Computed values

| Formula | Space group | System | Method | Remark | Result |
|---|---|---|---|---|---|
| Au₂Se₃O₁₀ | Cmc2₁ | Sr atom occupying an Au lattice site | r2SCAN+rVV10 with HSE06 band edges | further charges may be stable | ZPL for capture of a valence-band hole (initial charge state -1) 1.43 eV; relaxation energy for hole capture in charge state -1 0.38 eV; avg. phonon energy (h⁺ capture at q = -1) 21 meV; lower bound on the electron–phonon coupling strength (Huang–Rhys S) for hole capture at defect charge -1 17.8; classical activation barrier to radiationless hole capture at a centre of charge -1 0.74 eV; emission peak energy for radiative hole capture in charge state -1 1.06 eV |
| Ta₃LiO₈ | C2/c | F atom occupying an O lattice site, Wyck. 8f, x/a = 0.15, y/b = 0.05, z/c = 0.06 | r2SCAN with HSE06 band edges | further charges may be stable | ZPL for capture of a valence-band hole (initial charge state 0) 4.61 eV; relaxation energy for hole capture in charge state 0 1.07 eV; avg. phonon energy (h⁺ capture at q = 0) 72 meV; lower bound on the electron–phonon coupling strength (Huang–Rhys S) for hole capture at defect charge 0 14.8; classical activation barrier to radiationless hole capture at a centre of charge 0 2.95 eV; emission peak energy for radiative hole capture in charge state 0 3.55 eV |
| orthorhombic LaYO3 | Pnma | O vacancy, site 8d at 0.19 0.57 0.69 | r2SCAN with HSE06 band edges | further charges may be stable | ZPL for capture of a valence-band hole (initial charge state +1) 3.27 eV; relaxation energy for hole capture in charge state +1 0.89 eV; avg. phonon energy (h⁺ capture at q = +1) 46 meV; lower bound on the electron–phonon coupling strength (Huang–Rhys S) for hole capture at defect charge +1 19.1; classical activation barrier to radiationless hole capture at a centre of charge +1 1.60 eV; emission peak energy for radiative hole capture in charge state +1 2.38 eV |
| NbGaO₄ | C2/m | Cl atom occupying an O lattice site, Wyckoff site 4i, x = 0.14, y = 0, z = 0.02 | r2SCAN with HSE06 band edges | further charges may be stable | ZPL for capture of a valence-band hole (initial charge state 0) 4.01 eV; relaxation energy for hole capture in charge state 0 0.69 eV; avg. phonon energy (h⁺ capture at q = 0) 91 meV; classical activation barrier to radiationless hole capture at a centre of charge 0 3.95 eV; emission peak energy for radiative hole capture in charge state 0 3.31 eV; PL band width W(300 K) for hole capture by the 0 state 0.61 eV |